Simulation summary

Task: estimate the PBE result for ordered Si0.5Ge0.5O2 (C2221) (remark: doubtful: it includes the strain energy of another functional's geometry).
Answer: energy of mixing from SiO2 and GeO2 in the P43212 structure 15.54 meV/atom

Task: estimate the PBE result for neutral Ti_Ni in TiCoNiSi6 (P3m1) (36 atoms per supercell, pure elements as reference).
Answer: formation energy 2.5 eV

Task: estimate the PBEsol result for a (111)-oriented film of Mg3Sc (ca. 8 Å thick).
Answer: calculated band gap 0.0 eV

Q: What does HSE03 give for InBiGaAlSb4(100) surface (I-4) (film thickness 15.9 Å) (remark: doubtful: the cell's symmetry or starting geometry may have kept it from a lower structure)?
A: The electron affinity is 4.5 eV.

Q: What does rev-vdW-DF2 give for a 2D sheet of ZrSnS4 (P2/m) (1-layer)?
A: The electron affinity is 6.7 eV.

Q: What does PBEsol give for vacancy-ordered double perovskite Rb2SnCl6(111) surface (film thickness 17.5 Å)?
A: The ionization energy is 6.9 eV.

Q: What does PBE give for the (11-20) surface of ZrTiN2 (R-3m) (4.7 Å film)?
A: The mean distance to the nearest neighbour is 2.120 Å, the distance between the film's outermost nuclei is 3.163 Å and the shortest distance between two atoms is 2.024 Å.

Q: What does optB88-vdW give for CoNiAl2(100) surface (P21) (film thickness 13.7 Å)?
A: The density of states within about 0.2 eV of the Fermi level is 0.639 states/eV per atom.

Task: estimate the r2SCAN+D3(BJ) result for Br_Te (site 1 of 3) in MoVSeTe3 (P3m1) (1 of 12 replaced).
Answer: lattice constant a 3.511 Å, lattice constant c 13.46 Å, mean distance from the doped site to its 3 nearest neighbours 2.611 Å and change in volume per atom -1.076 %

Task: estimate the PBEsol result for L12 ScAl3.
Answer: density of states within about 0.2 eV of the Fermi level 0.329 states/eV per atom and mean Fermi velocity 7.151 10⁵ m/s

When ZrC (Fm-3m) is measured, the mean surface energy is 0.9 J/m².
Q: What does PBEsol give for rock salt ZrC(001) surface (film thickness 7.0 Å)?
A: The surface energy is 1.8 J/m².

Task: estimate the LDA result for cubic LiI(110) surface (film thickness 8.4 Å) (remark: doubtful: it includes the strain energy of another functional's geometry).
Answer: surface energy 0.3 J/m²

Q: What does optB88-vdW give for a 2D sheet of PtSSe (P21/m) (2-layer stack)?
A: The electron affinity is 4.8 eV.

Q: What does MACE-MPA-0+D3(BJ) (machine-learned potential) give for Au_Zn in rutile ZnF2 (1 of 8 replaced) (remark: doubtful)?
A: The substitution energy is 5.3 eV.

Q: What does PBE give for K2O(0001) surface (P-3) (film thickness 13.6 Å)?
A: The mean distance to the nearest neighbour is 2.630 Å, the distance between the film's outermost nuclei is 15.49 Å and the shortest distance between two atoms is 2.627 Å.

Task: estimate the PBE result for a (11-20)-oriented film of Sr2NF (~8 Å slab cut parallel to {110} of the cubic parent structure, with Cl occupying the outermost F sites).
Answer: electron affinity 1.8 eV